First-principles data

At the HSE06 level, a dangling bond of N3≡Ga• type near the Al₀.₂₅Ga₀.₇₅N(0001)/Al₂O₃ interface (interface 1 (Al₂O₃ on Ga-polar Al₀.₂₅Ga₀.₇₅N(0001)), 0.8 Å into the Al₀.₂₅Ga₀.₇₅N) (remark: one site in one model; shallow levels aren't counted) shows a stable charge state at the VBM of Al₀.₂₅Ga₀.₇₅N of 1 e and an equilibrium charge state with E_F at the conduction band edge of Al₀.₂₅Ga₀.₇₅N of -1 e.

According to HSE06, H interstitial near SiO₂ on both polar faces of Al₀.₂₅Ga₀.₇₅N (4.8 Å into the Al0.25Ga0.75N from interface 2, the N face, (000-1), of Al0.25Ga0.75N against SiO2, bonded to 1 N at charge +1, bonded to 2 Al + 1 Ga at charge -1) (remark: one site in one model; shallow levels aren't counted) has a stable charge state at the VBM of Al₀.₂₅Ga₀.₇₅N of 1 e and an equilibrium charge state with E_F at the conduction band edge of Al₀.₂₅Ga₀.₇₅N of -1 e.

At the TASK level, a •N≡Ga3 center near the Si₃N₄ interface with polar Al₀.₂₅Ga₀.₇₅N surfaces (interface 2 (Si₃N₄ on N-polar Al₀.₂₅Ga₀.₇₅N(0001̄)), 1.0 Å into the Al₀.₂₅Ga₀.₇₅N) (remark: one site in one model; shallow levels aren't counted) shows a stable charge state at the VBM of Al₀.₂₅Ga₀.₇₅N of 0.00 e and an equilibrium charge state with E_F at the conduction band edge of Al₀.₂₅Ga₀.₇₅N of -1 e.